Computed values

crystal, space group, case, theory, remark, result
barium magnesium oxide Ba3MgO, Pm-3m, "(110) surface, outermost layer a half-occupied layer of BaMgO, subsurface 2 Ba", r2SCAN+rVV10, -, work function Φ 2.43 eV
cubic antiperovskite Sr3BiN, -, C-for-Bi substitution, r2SCAN+rVV10 with HSE06 band edges, -, zero-phonon line for electron capture in charge state 0 0.47 eV; lattice relaxation energy for electron capture by the 0 charge state 0.38 eV; mean phonon energy Eph for capture of an electron by the 0 charge state 27 meV; lower bound on the electron–phonon coupling strength (Huang–Rhys S) for electron capture at defect charge 0 14.2; classical barrier for nonradiative electron capture in the 0 charge state 0.01 eV
YRu2RhB2, Cmmm, "(010) surface, ending in YRh over B", r²SCAN, -, work function Φ 3.93 eV
La2Al2I, P63/mmc, "(10-10) surface, ending in half a plane of La over Al2I", r2SCAN+rVV10, -, azimuthally averaged tensile surface stress 0.4 N/m
low quartz (SiO2), -, S-vacancy pair (S_O–Va_O), r²SCAN, -, metastable (0/+) level relative to the valence band maximum 0.98 eV
silver telluride AgTe3, Im-3m, "(110) surface, outermost layer a half-occupied layer of Te, subsurface AgTe", r2SCAN+rVV10, -, vertical relaxation of surface tellurium (negative towards the centre of the slab) -0.18 angstrom
marcasite-type RuP2 (110) surface, -, "outermost layer P, subsurface P and 2 Ru", r²SCAN, -, azimuthally averaged tensile surface stress 2.1 N/m
gallium phosphide GaP, -, vacant Ga site, HSE06, v_Ga can rearrange into a lower defect, (-/0) level relative to the valence band maximum 0.58 eV; (-/0) level's depth below the conduction band minimum 1.65 eV; (2-/-) level relative to the valence band maximum 0.78 eV; (2-/-) level's depth below the conduction band minimum 1.46 eV; (3-/2-) level relative to the valence band maximum 1.10 eV; (3-/2-) level's depth below the conduction band minimum 1.13 eV
gallium arsenide GaAs, -, Cu-Se pair (Cu_Ga–Se_As), HSE06, -, pair binding energy (energy cost of separating the pair) for (Cu_Ga-Se_As)^{0} from Cu_Ga^{-} + Se_As^{+} 0.64 eV; pair binding energy (energy cost of separating the pair) for (Cu_Ga-Se_As)^{-} from Cu_Ga^{2-} + Se_As^{+} 0.90 eV
baddeleyite (ZrO2), -, Ti-Y pair (Ti_Zr–Y_Zr), HSE06, shallow levels aren't counted, most negative thermodynamically stable charge state -2 e
L12 FeNi3, -, dilute-limit Y incorporation, r²SCAN, it replaces Fe; with a chemical potential of -0.51 eV for the replaced atom, enthalpy of dissolution of the solute from its elemental form 0.41 eV
indium antimonide InSb, -, Sb self-interstitial, r2SCAN+rVV10 with HSE06 band edges, -, number of unpaired electrons per defect of charge +1 0.00; number of unpaired electrons per defect of charge 0 1
nickel scandium oxide Ni2Sc2O7, Fd-3m, "N-for-O substitution, site 48f at 0.34 0.12 0.12, in equilibrium with the phases into which the crystal would decompose", r2SCAN with HSE06 band edges, further charges may be stable, ΔEf(q = +3) with the Fermi energy at the VBM 1.72 eV; ΔEf(q = +2) with the Fermi energy at the VBM 2.35 eV; ΔEf(q = +1) with the Fermi energy at the VBM 3.54 eV; ΔEf(q = 0) with the Fermi energy at the VBM 4.52 eV; ΔEf(q = -1) with the Fermi energy at the VBM 6.44 eV
BaSi(PO4)2, C2/m, vacant Si site, HSE06, further charges may be stable, (2-/-) level relative to the valence band maximum 1.57 eV; (2-/-) level's depth below the conduction band minimum 5.83 eV; (3-/2-) level relative to the valence band maximum 2.88 eV; (3-/2-) level's depth below the conduction band minimum 4.51 eV; (4-/3-) level relative to the valence band maximum 3.37 eV; (4-/3-) level's depth below the conduction band minimum 4.03 eV
VInO3, C2/c, random-alloy phase, r2SCAN+U, -, ΔH_mix 51.1 meV per atom; regular-solution coefficient of the mixing energy 0.511 eV per shared site; theoretical density 6.19 g/cm³; relative excess volume V^E/V_Vegard 0.6 %
Ce-Ir-In compound Ce2IrIn8, P4/mmm, "(001) surface, outermost layer 2 In, subsurface CeIn", r²SCAN, -, work function Φ 4.21 eV